{"formula": "Zr2SeS", "sg": "Pc", "xc": "GGA-PBEsol", "mixing energy relative to ZrS and ZrSe in the I41md structure [meV atom⁻¹]": 25.61, "G_VRH [GPa]": 88.23, "modulus of elasticity (Hill average) [GPa]": 219.5, "ω_max(Γ) of the simulation cell [cm-1]": 324.9, "polycrystalline Poisson's ratio ν (Hill average)": 0.244, "speed of sound (longitudinal, polycrystalline) [km/s]": 6.274}